{"formula": "trigonal Cr1 Fe4 Ta1", "sg": "P-3m1", "xc": "r2SCAN meta-GGA", "mean Bader charge (Ta) [e]": 0.85, "mean Bader charge (Cr) [e]": 0.61, "mean Bader charge (Fe) [e]": -0.37}
{"formula": "orthorhombic Cu2 Rh1 Zn4", "sg": "Cmmm", "xc": "r2SCAN meta-GGA", "mean Bader charge (Rh) [e]": -0.74, "mean Bader charge (Cu) [e]": -0.15, "mean Bader charge (Zn) [e]": 0.26}
{"formula": "tetragonal Am1 Br1 O1", "sg": "P4/nmm", "xc": "r2SCAN meta-GGA", "electrons per atom (filled shells, Br 4p)": 5.3, "band centre from the Fermi level (filled shells, Br 4p) [eV]": -3.06}
{"formula": "La2Y3Pt2", "sg": "C2/m", "xc": "r2SCAN meta-GGA", "magnetic moment [μB per atom]": 0.17}
{"formula": "orthorhombic F6 K1 Pd1 Rh1", "sg": "Imma", "xc": "r2SCAN meta-GGA", "magnetic moment [μB per atom]": 0.00}
{"formula": "orthorhombic Ba1 Rh1 Sn4", "sg": "Cmcm", "xc": "r2SCAN meta-GGA", "states at Fermi level with spin-orbit coupling [per eV per atom]": 0.42}
{"formula": "Ba3Bi2TeO9", "sg": "P-3c1", "xc": "r2SCAN shifted to the HSE06 gap + SOC", "theoretical onset above band gap [eV]": 0.34, "onset of direct absorption at 10 per μm [eV]": 2.96, "direct absorption at 589 nm [per μm]": 0.00, "efficiency of an ideal solar cell 0.5 μm thick by direct absorption [%]": 9.4}
{"formula": "monoclinic Ba3 Rh2 Zn1", "sg": "P2_1/c", "xc": "r2SCAN meta-GGA", "states at the Fermi level per eV per atom of its element (Ba 5d)": 0.31, "states at the Fermi level per eV per atom of its element (Rh 4d)": 0.24, "states at the Fermi level per eV per atom of its element (Zn 3d)": 0.009}
{"formula": "Sc3In2", "sg": "R-3m", "xc": "r2SCAN meta-GGA", "mean interband ε2 from 800 to 2500 nm": 29}
{"formula": "orthorhombic Al1 Ir2 Y2", "sg": "Immm", "xc": "r2SCAN meta-GGA", "resistivity times mean free path along worst axis [×10⁻¹⁶ Ω m²]": 34.7}
{"formula": "V3Ru", "sg": "Immm", "xc": "r2SCAN meta-GGA", "field gradient Vzz (Ru) [×10²¹ V/m²]": 5.02, "field gradient's asymmetry (Ru)": 0.22, "quadrupole coupling size (Ru) [MHz]": 55.9, "highest NQR line (Ru) [MHz]": 16.6}
{"formula": "tetragonal I4 Pt1 Tl2", "sg": "P4/mmm", "xc": "r2SCAN+rVV10", "electron effective mass [electron masses]": 0.51}
{"formula": "rhombohedral Al1 Rh4 Ti2 Y1", "sg": "R-3m", "xc": "r2SCAN meta-GGA", "colour CIELAB (L*)": 76, "colour CIELAB (a*)": -2, "colour CIELAB (b*)": 6, "colour CIELAB (C*)": 6}
{"formula": "Zr2MoGa2", "sg": "P4/mbm", "xc": "r2SCAN meta-GGA", "interband ε2 (0.5 eV)": 40, "interband ε2 (0.75 eV)": 33, "interband ε2 (1 eV)": 23, "interband ε2 (1.25 eV)": 25, "interband ε2 (1.5 eV)": 15, "interband ε2 (2 eV)": 18}
{"formula": "rhombohedral Ag2 Br6 Os1", "sg": "R-3", "xc": "r2SCAN+rVV10", "volume [Å³ per atom]": 26.2}
{"formula": "orthorhombic La1 Mn1 Si2", "sg": "Cmcm", "xc": "r2SCAN meta-GGA", "log moment slope with log volume": 0.78, "hydrostatic bulk modulus [GPa]": 84.7}
{"formula": "SmDyNBrCl2", "sg": "C2/m", "xc": "r2SCAN+rVV10 shifted to the HSE06 gap", "refractive index at 589 nm (at 19° from a)": 2.05, "refractive index at 589 nm (along b)": 2.13, "refractive index at 589 nm (at 47° from c)": 2.13}
{"formula": "PrNdCu2O2S2", "sg": "P4mm", "xc": "r2SCAN meta-GGA", "volume [Å³ per atom]": 16.5}
{"formula": "tetragonal Cu1 La1 O5 Sr1 Tl1", "sg": "P4mm", "xc": "r2SCAN shifted to the HSE06 gap", "refractive index at 589 nm (across c)": 2.57, "refractive index at 589 nm (along c)": 2.72}
{"formula": "rhombohedral Al3 Dy2 Fe14", "sg": "R-3m", "xc": "r2SCAN meta-GGA", "mean Bader basin volume (Dy) [Å³]": 16.1, "mean Bader basin volume (Fe) [Å³]": 15.2, "mean Bader basin volume (Al) [Å³]": 7.7}
{"formula": "orthorhombic Al8 Cu3 La3", "sg": "Immm", "xc": "r2SCAN meta-GGA", "shear modulus [GPa]": 45.8, "Young's modulus [GPa]": 115, "Poisson ratio": 0.25, "density [g/cm³]": 4.90, "hydrostatic bulk modulus [GPa]": 75.2, "universal anisotropy index": 0.86}
{"formula": "monoclinic Br2 Hg2 S2 Sn1", "sg": "P2_1/c", "xc": "r2SCAN+rVV10", "electron density of states mass [m_e]": 1.3, "effective density of conduction states at 300 K [per cm³]": 3.6e+19, "distance to the next conduction band [eV]": 0.00, "hole mass [m_e]": 1.9, "hole density of states mass [m_e]": 3.5, "effective density of valence states at 300 K [per cm³]": 1.6e+20}
{"formula": "orthorhombic Mg1 Na2 Sb2 Zn1", "sg": "Ibam", "xc": "HSE06 hybrid DFT", "theoretical band gap [eV]": 0.97}
{"formula": "K3Cr3TiO8", "sg": "R-3m", "xc": "r2SCAN+U", "Curie Weiss temperature [K]": -39}
{"formula": "monoclinic Br4 Fe1 Mg1", "sg": "C2/m", "xc": "r2SCAN+U+rVV10", "magnetisation [T]": 0.30}
{"formula": "hexagonal Au3 Mn3 Pd2", "sg": "P-62m", "xc": "r2SCAN meta-GGA", "electrons per atom (filled shells, Mn 3d)": 5.4, "band centre from the Fermi level (filled shells, Mn 3d) [eV]": -3.50, "electrons per atom (filled shells, Pd 4d)": 9.4, "band centre from the Fermi level (filled shells, Pd 4d) [eV]": -3.39, "electrons per atom (filled shells, Au 5d)": 9.7, "band centre from the Fermi level (filled shells, Au 5d) [eV]": -4.73}
{"formula": "monoclinic Co1 Ni4 W1", "sg": "C2/m", "xc": "r2SCAN meta-GGA", "elastic constant (C11) [GPa]": 436, "elastic constant (C12) [GPa]": 175, "elastic constant (C13) [GPa]": 141, "elastic constant (C22) [GPa]": 455, "elastic constant (C23) [GPa]": 131, "elastic constant (C33) [GPa]": 443}
{"formula": "ErCd3", "sg": "Cmcm", "xc": "r2SCAN meta-GGA", "bulk modulus [GPa]": 65}
{"formula": "orthorhombic Ca1 Ir1 Sn1 Zn1", "sg": "Amm2", "xc": "r2SCAN meta-GGA", "volume [Å³ per atom]": 20.7}
{"formula": "rhombohedral Ag1 As2 Cs5", "sg": "R-3m", "xc": "r2SCAN+rVV10 shifted to the HSE06 gap", "refractive index at 589 nm (across c)": 3.11, "refractive index at 589 nm (along c)": 3.59}
{"formula": "Sc2Ru2Al", "sg": "Immm", "xc": "r2SCAN meta-GGA", "mean interband ε2 from 800 to 2500 nm": 39}
{"formula": "monoclinic Br4 Cl2 Pu1 Rb2", "sg": "C2/m", "xc": "r2SCAN+rVV10", "electron effective mass [electron masses]": 37.00}